DFT results

| compound | space group | method | remark | bulk modulus [GPa] | expt. |
|---|---|---|---|---|---|
| cubic diamond (carbon) | - | MEAM (force field) | - | 445 | bulk modulus = 442 GPa (cubic, 298 K) |
| orthorhombic Cu2AgPt | Pmm2 | PET-MAD-S 1.6 (machine-learned potential) | - | 141 | - |
| cubic Sc4C3N | Pm-3m | MACE-MPA-0 (machine-learned potential) | - | 154 | - |
| monoclinic Al3GaSb2As2 | Pm | DFT (LDA) | - | 64 | - |
| monoclinic Zn5CdSe5Te | Cm | PET-OMat-S+D3(BJ) (machine-learned potential) | - | 57 | - |
| hexagonal MoSiC2 | P63mc | DFT-PBE | - | 210 | - |
| monoclinic NiRuGe2 | P21 | PET-OMat-S (machine-learned potential) | - | 153 | - |
| Ba2PtAuAs2 | P-6m2 | PET-MAD-S 1.6 (machine-learned potential) | - | 59 | - |
| rhombohedral Al2GaInO6 | R3 | MACE-MPA-0 (machine-learned potential) | - | 195 | - |
| Sc2AlN3 | C2/m | MACE-MPA-0 (machine-learned potential) | - | 219 | - |
| rhombohedral NbTaAg2O6 | R3 | DFT-r2SCAN | - | 162 | - |
| orthorhombic ZnCo3Fe2O8 | Imm2 | MACE-MPA-0 (machine-learned potential) | - | 131 | - |
| orthorhombic Al2Ni2CoTi | Amm2 | SevenNet-l3i5 (machine-learned potential) | doubtful: it relaxed to a cell whose proportions differ from the given one's by over 8% | 158 | - |
| trigonal Ga6P5N | P31m | MACE-MPA-0 (machine-learned potential) | - | 75 | - |
| NaScHgCd | P4mm | PET-OMat-S (machine-learned potential) | - | 29 | - |
| cubic ordered AlSb0.25As0.75 | P-43m | PET-OMat-S (machine-learned potential) | - | 62 | - |
| tetragonal CuAgTi2 | P4mm | EAM (force field) | doubtful: it relaxed to a cell whose proportions differ from the given one's by over 8% | 97 | - |
| HfMoC | P3m1 | PET-OMat-S (machine-learned potential) | - | 198 | - |
| rhombohedral BiSbSe3 | R3m | PET-OMat-S+D3(BJ) (machine-learned potential) | - | 39 | - |
| tetragonal Cu3Fe | P4/mmm | DFT-PBE | - | 143 | - |
| cubic stannous fluoride | Fm-3m | DFT-PBEsol | - | 80 | SnF2 (monoclinic, C2/c): bulk modulus = 17.19 GPa (single crystal, 293 K, adiabatic, Hill average of single-crystal constants, ultrasonic pulse) |
| monoclinic HgCd3Se2S2 | Pm | PET-MAD-S 1.6+D3(BJ) (machine-learned potential) | - | 56 | - |
| trigonal GaIn5P6 | P3m1 | PET-OMat-S (machine-learned potential) | - | 60 | - |
| TaNbP4 | Cm | DFT-PBEsol | - | 172 | - |
| cubic antimony | Im-3m | DFT-PBE | - | 62 | Sb (R-3m): bulk modulus = 42 GPa (298 K) |
| Cd4TeSe3 | P-43m | DFT-PBE | - | 43 | - |
| trigonal Ga6N5P | P3m1 | GFN1-xTB (tight binding) | - | 85 | - |
| orthorhombic ordered Ga0.5Al0.5P | Pmc21 | PET-MAD-S 1.6 (machine-learned potential) | - | 81 | - |
| PtPdSi2 | Pmc21 | MACE-MPA-0 (machine-learned potential) | - | 166 | - |
| monoclinic Pt3PdGe2Si2 | Pm | PET-MAD-S 1.6 (machine-learned potential) | - | 152 | - |
| ScAlIn2O6 | Cm | MACE-MPA-0 (machine-learned potential) | doubtful: this method may have relaxed the cell to another structure than the given one | 77 | - |
| orthorhombic ordered WSe1.5Te0.5 | Pmc21 | PET-OMat-S+D3(BJ) (machine-learned potential) | - | 52 | - |